Computed values

[r2SCAN] Ta3N (R-3c), (11-20) surface plane: work function Φ = 4.7 eV
[r²SCANh] Li2GeP2 (I-42d): net spin moment = 0.0 μB/atom
[r2SCAN] WAlLaO6 (P312): bulk modulus B = 153 GPa
[r2SCAN] Al6Mg5O14 (P-1): net spin moment = 0.0 μB/atom
[r2SCAN] Ir2AlSb3Te2 (Pc), (100) surface (remark: may be polar): surface energy σ = 0.8 J/m²
[Boltzmann equation in r²SCAN] α-zinc orthovanadate, temperature: 300: κl,avg at T = 300 K (r²SCAN) = 3.4 W/m·K, r2SCAN BTE phonon thermal conductivity κph in the direction of poorest heat conduction at 300 K = 3.06 W/m·K, κph anisotropy ratio (max/min, 300 K, r2SCAN-BTE) = 1.31, mode-averaged phonon linewidth normalized by frequency at 300 K with the r2SCAN meta-GGA = 3.9 %, fractional contribution of intermode tunnelling to κph at T = 300 K from the phonon Boltzmann equation in r2SCAN = 16.22 %
[the Boltzmann equation for a metal (on r²SCAN's electron-phonon coupling, with PBEsol's spin-orbit correction)] HfZrSi2 (Amm2), spin-orbit: if heavy: intrinsic (phonon-limited) resistivity ρe-ph at T = 300 K (r²SCAN plus SOC correction, if any) = 13.98 uOhm cm, ρph(300 K) along the most conductive axis = 11.88 uOhm cm, ratio of the largest to the smallest principal resistivity = 1.29, electron λ_mfp (300 K, r2SCAN, any SOC correction applied) = 19.4 nm, electron transport relaxation time τtr at 300 K (Drude model, r2SCAN, incl. any SOC correction) = 27.9 fs, r2SCAN resistivity of a square wire of width 8 nm at 300 K, including any spin-orbit correction = 36.2 uOhm cm
[r²SCAN+U] TiMgCuO4 (Imma): calculated Eg^dir = 2.15 eV
[r2SCAN] tetragonal tantalum oxyphosphate: aa component of the lattice thermal conductivity tensor at 300 K (BTE with r2SCAN force constants) = 12.74 W/m·K, BTE-calculated b-direction phonon thermal conductivity κph at 300 K in r2SCAN = 12.74 W/m·K, κph ∥ c (300 K, BTE, r2SCAN) = 8.97 W/m·K, mean free path above which phonons carry half of the heat at 300 K (Boltzmann transport, r²SCAN) = 32.7 nm, κL (avg., isotopically pure, 300 K, r2SCAN-BTE) = 11.50 W/m·K, four-phonon scattering fraction for heat-carrying modes at 300 K from the Boltzmann transport equation with r2SCAN = 11.0 %
[an independent-particle absorption spectrum (r²SCAN+rVV10, shifted to HSE06's gap)] Cd2AsI (Pmn2_1): calculated offset of the absorption edge above Eg = 0.03 eV, Δn(589 nm) = 0.332, refractive index at 589 nm = 3.00
[r²SCAN+U] V2ThCaO8 (I-4): mass density = 5.50 g/cm³, ΔE vs. competing phases = 26 meV per atom
[r2SCAN] YRhB2O6 (R32): net spin moment = 0.0 μB/atom
[r2SCAN] RuLiP (P4/nmm): Allen-Dynes logarithmic average frequency ωln calculated with the r2SCAN functional = 19.9 meV, twice the first moment of the Eliashberg function α²F(ω) in r2SCAN = 183 meV²
[Boltzmann equation in PET-OMat, on a structure that the potential relaxed and DFT didn't] Li2MnF6 (P42/mnm), temperature: 300: average phonon broadening relative to mode frequency at 300 K from the BTE with a machine-learning force field = 8.07 %
[harmonic phonons in HSE06 (as a correction to r²SCAN's)] La2SrO4 (Fd-3m): 1D u_rms (Sr, 298 K, HSE06) = 0.088 Å, Sr phonon band center from HSE06 = 129 cm^-1
[r²SCAN+U with independent particles and r²SCAN+U's gap, at long wavelengths] Ti2O3 (Immm): zero-frequency birefringence at the independent-particle level = 0.063, static refractive index in the independent-particle approximation = 2.31
[r2SCAN] TiTaO3N (P212121), (011) surface: surface energy σ = 1.4 J/m²
[r2SCAN] Co4Al2O9 (P-3c1), (01-12) surface, no spin: VBM depth below vacuum = 5.8 eV
[r2SCAN] W2TaTiC4 (R-3m): V/N = 10 Å3/atom
[r²SCAN+rVV10] manganese telluride (F-43m): mass density = 4.91 g/cm³, ΔE vs. competing phases = 29 meV per atom, E_coh per atom = 3.52 eV atom⁻¹ [experimental value: MnTe (P63/mmc): cohesive energy 585 kJ/mol, or 3.03 eV per atom (heats of formation); MnTe (hexagonal, P63/mmc): density 6 g/cm³ (298 K)]
[r²SCAN+DMFT at 600 K with a fixed double counting, paramagnetic, with an assumed rate for phonons] L10 NiCo, double counting: fixed, bands: r2scan, kelvin: 600: electrical resistivity at 600 K from dynamical mean-field theory = 30 uOhm cm
[phonons alone in r²SCAN, at 300 K] SrCuSi (P63/mmc): electron mean free path λ at 300 K (r2SCAN) = 7.1 nm
[r²SCAN+rVV10] BiTe (R-3m): bulk modulus B = 51 GPa
[Boltzmann equation in r²SCAN] SnAl2O5 (Pbam), temperature: 300, grain: 20: lattice thermal conductivity (κxx + κyy + κzz)/3 at 300 K (r2SCAN, BTE) = 19.90 W/m·K, r2SCAN BTE phonon thermal conductivity κph in the direction of poorest heat conduction at 300 K = 12.81 W/m·K, κph anisotropy ratio (max/min, 300 K, r2SCAN-BTE) = 2.57, r2SCAN BTE mode-averaged phonon linewidth normalized by frequency at 300 K = 1.05 %, fractional contribution of intermode tunnelling to κph at T = 300 K from the phonon Boltzmann equation in r2SCAN = 1.53 %, direction-averaged κL (r2SCAN, 300 K, 20 nm grains) = 6.8 W/m·K
[r2SCAN] Ti3ScN3 (Cm): mass density = 4.80 g/cm³, total DOS at the Fermi energy = 0.405 per eV per atom
[r²SCAN+U] ordered Mg0.4Zn0.6TiO3 (R-3): ΔE vs. competing phases = 6 meV per atom
[DD-RSH-CAM with spin-orbit coupling] WSi2N4 (R3m): calculated band gap = 2.9 eV
[B3LYP] tetragonal zinc orthotitanate: ΔEf = -2.4 eV atom⁻¹ [experimental value: formation enthalpy -1649.8 kJ/mol (tetragonal, 298 K)]
[r2SCAN] Nb3PaO6 (R-3): shear elastic modulus = 52 GPa, modulus of elasticity = 138 GPa
[r2SCAN] InCo4Ge3 (R3): largest local moment = 0.90 μ_B, Js = 0.33 T, magnitude of the spin polarisation of the Fermi-level density of states = 100 %, energy gain of the FM state over the most stable alternative spin configuration = 17 meV per magnetic atom
[r2SCAN] molybdenum disilicide (P6_222), temperature: 300: four-phonon scattering fraction for heat-carrying modes at 300 K from the Boltzmann transport equation with r2SCAN = 3.3 %, mean free path above which phonons carry half of the heat at 300 K (Boltzmann transport, r²SCAN) = 46.4 nm
[r2SCAN] Sc2O (P4_2/mnm): ΔEf = -2.1 eV atom⁻¹